Within DFT (r2SCAN), La substituting for Zr in HfZrO4 (Pc) (1 in 4) (remark: doubtful) is found to have a substitutional energy of 3.6 eV.